Simulation summary

Al₃In₃Ga₂N₈ (Cm) / PET-OMAD-S (machine-learned potential) / enthalpy of mixing ΔH_mix from the Pm end members In₃GaN₄ and Al₃GaN₄: 53.79 meV/atom